Computed values

Li2CoO3 (C2/m), element: O
functional: r2SCAN+U
energy of a vacancy of O in a face: 1.42 eV

Ni9O14 (C2)
functional: r2SCAN+U
energy of a vacancy of O in a face: 0.56 eV